clean amorphous Al₂O₃ surface, reaction Al* + HfCl4(g) → [1 Hf in Al's place, with 1 Cl adsorbed]* + AlCl3(g) at a top Al atom (originally bonded to 3 O), cell area 1.11 nm² / HSE06-D3(BJ)//r2SCAN+rVV10 (remark: not checked against measurements; one patch of a glass that a learned potential made) / reaction energy of the conversion -0.18 eV